Compound & Space group & System & Method & Electron affinity χ [eV] & expt. \\
\hline
(110) cubic CdSe surface & F-43m & 13.1 Å thick & PBE & 4.58 & CdSe (P63mc): electron affinity 4.95 eV (approximate value) \\